Computed values

compound	symmetry	system	functional	remark	theoretical VBM–CBM gap [eV]
tetragonal AlNi4Si3Y2	#115	+1.6% biaxial strain parallel to (001)	LDA	-	0.0
trigonal IrO6PRb	#149	-	OFR2	-	0.0
Pb2Mg2SSe3	P3m1	-	HSE06	-	1.8
Ga3AlSe3S	P3m1	-	revM11	-	6.3
monoclinic CuF2O3W	#11	P = 16 GPa	HSE06	doubtful: the k-points may have missed a band edge, or a crossing of bands	4.2
Cd3Be3S2Se4	P3m1	-	HSE06	-	2.1
monoclinic Rb2S4Sn2Sr	#12	+1% biaxial strain parallel to (001)	HSE06	-	1.4
trigonal Al5As4InP2	#156	-1.5% biaxial strain parallel to (0001)	DD-PBE0	-	1.1
orthorhombic CCl2F2	#43	P = 1 GPa	B1WC	-	7.4
triclinic C20H17ClN2O4	#1	-	MVS	-	3.6
LaY2RhPd2In3	Amm2	-	r2SCAN	-	0.0
orthorhombic H6NaO6P	#19	P = 5 GPa	HSE06	-	7.8